Simulation summary

Q: What does HSE give for the (001) surface of La3GeS2 (Immm) (18.8 Å film)?
A: The calculated Eg is 0.00 eV.

Task: estimate the GGA-PBEsol result for a film, in (111) orientation, of CLa6Sb2 (around 12 Å in thickness, indices relative to the ordered structure's axes, outermost La exchanged for Y).
Answer: calculated Eg 0.00 eV

Q: What does GGA-PBEsol give for Ge4Ir2LaSr (No. 38)?
A: The ΔEf is -0.72 eV per atom.

Q: What does GGA-PBEsol give for a neutral Cd vacancy in CdPb2Se2Te (No. 164) (vs. pure elements, 24 atoms/cell)?
A: The formation energy is 1.88 eV.

Task: estimate the MS0 result for CrRu3 (No. 194).
Answer: cell volume per atom 12.9 Å³ per atom

Task: estimate the GGA-PBEsol result for BaH4NiSr (No. 63).
Answer: conduction-band effective mass 0.53 m_0

Task: estimate the GGA-PBEsol result for a neutral O vacancy in SrIrCoO6 (P312) (27-atom cell).
Answer: near-Fermi-level density of states (DOS, window half-width ≈ 0.4 eV) 0.669 states/eV per atom

Task: estimate the DFT-LDA result for the (001) F3Sn surface (No. 225) (film 4.3 angstroms in thickness) (remark: doubtful: it includes the strain energy of another functional's geometry).
Answer: surface energy σ 0.32 J m-2

Q: What does HISS give for Se on the Te site (6-fold site) in a sheet of GdTe3 (1-in-24 replacement) (remark: doubtful)?
A: The work function Φ is 5.03 eV.

Q: What does HSE give for the (100) surface of CdZn2SeTe2 (I-4m2) (8.6 Å film)?
A: The EA is 3.56 eV.

Task: estimate the GGA-PBEsol result for a film, in (101) orientation, of LaSc5Zn4 (around 10 Å in thickness, indices relative to the ordered structure's axes).
Answer: near-Fermi-level density of states (DOS, window half-width ≈ 0.2 eV) 1.291 states/eV per atom

Q: What does r²SCAN give for the (10-10) InPd2Sr surface (No. 194) (film 7.9 angstroms in thickness)?
A: The ⟨dNN⟩ is 2.781 Å, the slab thickness d between the centres of the outermost atoms is 6.090 Å and the shortest interatomic distance is 2.671 Å.

Q: What does HSE give for Ag2CrO16Sc2W3 (No. 115)?
A: The calculated Eg is 3.02 eV.

Task: estimate the r²SCAN result for a neutral Ag self-interstitial in AgIn2SnSr (No. 107) (supercell of 25 atoms).
Answer: largest host-atom relaxation distance 0.809 Å

Q: What does r²SCAN give for a neutral Sr vacancy (10-fold site) in B2S5Sr2 (No. 1) (supercell of 36 atoms) (remark: doubtful)?
A: The calculated largest Eg near the Fermi energy is 2.114 eV and the calculated HOMO-LUMO energy gap ΔEHL is 0.131 eV.

Task: estimate the r²SCAN result for BiCaPd3 (No. 74).
Answer: lattice parameter a 5.563 Å, b-axis lattice constant 7.883 Å and cell length c 9.340 Å

Q: What does r²SCAN+D3(BJ)-ATM give for Ag3Ga2Sc2 (No. 65)?
A: The near-Fermi-level density of states (DOS, window half-width ≈ 0.2 eV) is 0.521 states/eV per atom.

Task: estimate the r²SCAN+D3(BJ)-ATM result for an atomically thin sheet of GaInS2Se (No. 36) (2-layer).
Answer: energy of cleavage 0.25 J m-2

Q: What does PET-OMat-S (machine-learned potential) give for SrLaTeSe (R3m)?
A: The isotropic shear modulus μ (Hill approximation) is 25.78 GPa, the VRH-averaged elastic modulus E is 65.33 GPa, the elastic constant C11 is 79.95 GPa, the elastic constant C12 is 23.67 GPa, the elastic constant C13 is 36.37 GPa and the elastic constant C33 is 68.06 GPa.

Task: estimate the r²SCAN result for C on the N site in NNbO2Sr (No. 99) (1-in-8 replacement).
Answer: total magnetization of the cell 1 Bohr magnetons and maximum spin magnetic moment on a single atom 0.492 Bohr magnetons

Task: estimate the HSE result for the (101) As2EuRu2 surface (No. 139) (film 11.6 angstroms in thickness).
Answer: work function Φ 4.74 eV

Task: estimate the GGA-PBEsol result for Al8Pt3Ru5 (No. 221).
Answer: bulk modulus 220 GPa

Q: What does r²SCAN give for Mg on the Zn site (site 2 of 2) in CdHgTe4Zn2 (No. 160) (1-in-8 replacement)?
A: The substitution energy is -1.00 eV.

Task: estimate the HSE12 result for O5PdTe2 (No. 15).
Answer: calculated largest Eg near the Fermi energy 3.356 eV and calculated HOMO-LUMO energy gap ΔEHL 3.356 eV

Q: What does GGA-PBEsol give for the (010) GeRhTa surface (No. 62) (film 3.8 angstroms in thickness)?
A: The near-Fermi-level density of states (DOS, window half-width ≈ 0.2 eV) is 0.859 states/eV per atom.

Task: estimate the HSE result for the (10-10) Mg3Pd2RhY3 surface (No. 189) (film 6.3 angstroms in thickness) (remark: doubtful: it includes the strain energy of another functional's geometry).
Answer: surface energy σ 1.15 J m-2

Q: What does r²SCAN give for the (010) Al7Co2Fe2 surface (No. 12) (film 7.4 angstroms in thickness) (remark: doubtful)?
A: The surface energy σ is 2.08 J m-2.

Task: estimate the MACE-MPA-0 (machine-learned potential) result for the (11-20) Cd3MgS3Se surface (No. 156) (film 8.3 angstroms in thickness).
Answer: surface energy σ 0.30 J m-2

Q: What does BEEF-vdW give for La2PtSe (No. 166)?
A: The near-Fermi-level density of states (DOS, window half-width ≈ 0.2 eV) is 0.651 states/eV per atom.

Q: What does GGA-PBEsol give for the (010) BiInS2 surface (No. 12) (film 3.7 angstroms in thickness)?
A: The EA is 4.69 eV.

Q: What does r²SCAN+D3(BJ)-ATM give for the (100) AgAlCd2Se4 surface (No. 121) (film 6.0 angstroms in thickness)?
A: The EA is 4.42 eV.

Task: estimate the optB88-vdW result for P4Ti (No. 65).
Answer: calculated Eg 0.00 eV